PBE0-D3(BJ)//ωB97X-D3(BJ) gives the gas-phase protolysis Nb(CH3O)5 + HCl → Nb(CH3O)4Cl + CH3OH (remark: the same calculation in ωB97M-V missed its lab check on activation energies) an enthalpy of activation at 298 K (singlet pathway, from separated reactants) of -33.4 kJ mol⁻¹.
PBEsol + non-self-consistent spin-orbit coupling on rescaled r²SCAN geometries gives a freestanding 1.08 nm (0001) film of Os (osmium) [P6$_3$/mmc, #194] (5 atomic layers thick, top surface covered by an ordered hydrogen overlayer at 7.7 atoms nm⁻², T = 300 K, current ∥ [11$\bar{2}$0]) (remark: not checked against measurements) a width-normalised Sharvin conductance G$_{Sh}$/W of 17.9 G₀/nm, a ballistic conductance per unit cross-sectional area of 1.29 ×10¹⁵ S/m², a ballistic conductance per unit area normalised by its bulk value of 1.14, a σ/σ$_{bulk}$ in the constant relaxation time approximation with τ = τ$_{bulk}$ of 0.777 and a ballistic conductance normalized to the clean-film value in the same crystallographic direction of 0.857.
HSEsol predicts that Nb$_\text{Zr}$–Y$_\text{Zr}$ in monoclinic zirconium oxide [P2$_1$/c, #14] (most favourable atomic arrangement for each defect charge) (remark: the supercell may bias an open shell's anisotropy; not checked against measurements) has a lowest eigenvalue of the elastic dipole tensor in charge state +1, with the Fermi level at the VBM (positive for lattice expansion) of 0.2 eV, a middle eigenvalue of the elastic dipole tensor, charge state +1, E$_F$ at the valence band maximum (positive for lattice expansion) of 1.9 eV and a highest elastic dipole principal value for the defect with charge +1, Fermi level at the top of the valence band (expansion positive) of 3.7 eV.
transition-state theory on r²SCAN+rVV10 predicts that an individual zinc atom on otherwise adsorbate-free NiSi(010) (Pnma indexing, smallest lattice constant b) (remark: this method missed its lab check on barriers; probably depends on the cell's size; the thin slab distorts; the surface is metastable, as it has a lower form) has an adatom hop rate per path along the second-easiest diffusion direction at 25 °C of 2.7e-06 s⁻¹, an adatom hop rate per path along the second-easiest diffusion direction at 100 °C of 0.012 s⁻¹, an adatom hop rate per path along the second-easiest diffusion direction at 250 °C of 170 s⁻¹ and an adatom hop rate per path along the second-easiest diffusion direction at 400 °C of 34000 s⁻¹.
rev-vdW-DF2 predicts that the band of the umbrella of CH3 bonded to Si (one mode per cell) at the reacting site after the step SiH3CH3(g) → SiH2CH3* + H* (at two bonded surface atoms (bare Ge and bare Ge)) on (110)-oriented silicon with hydrogen surface termination outside the reaction site (1.3 nm² supercell) (remark: the product may have lower forms) has a vibrational frequency in the harmonic approximation of 1235 cm⁻¹.
ωB97M-V/SMD//B3LYP-D4 predicts that the Si-N cleavage reaction in the SiN_x wet etch by aqueous H$_3$PO$_4$ (model cluster Si(NH$_2$)$_2$(OH)-NHSiH$_3$) (1 additional explicit water molecule(s), etchant 1 mol/L, associative pathway) (remark: this method missed its lab check; the vibrations don't confirm a saddle) has a ΔG$_{TS1}$ referenced to the separate reactants (Si–O bond making and H transfer, T = 25 °C) of 4.6 kJ mol⁻¹.
r2SCAN gives off-center Cl on Al's site in Al8Mo3 [C2/m] (the 4i Al site whose nearest neighbor is Al at 2.65 Å, cell with β = 101°) an Ω$_{rel}$ (supercell size: 220 sites) of 6.8 Å^3, a separation between the defect atom and its nearest Al neighbour of 2.41 angstrom and a distance of the Cl defect atom from the centre of its site of 0.75 angstrom.
HSE06 on r²SCAN geometries gives an In atom (bonded to 5 O at 2.09 to 2.25 Å) in a-InGaZnO (In:Ga:Zn = 2:1:2) (non-defective cell, melt-quench realization 6) (remark: such values missed their lab check, which had only other elements; a learned potential made the glass) a ¹¹⁵In NMR quadrupolar coupling parameter C_Q of 168 MHz.